[DFT (r2SCAN)] Mg35Se in P3m1, no. 156: formation energy = -0.02 eV atom⁻¹
[r²SCAN+rVV10] Cs2RbCuWTeS4 in P21/m: formation energy = -1.01 eV atom⁻¹